Si-terminated TiSi(210) (lattice constants b < c < a) with adsorbed SiBrN(CH3)2 | rev-vdW-DF2 | internal Si-Br bond length of the adsorbate 2.48 Å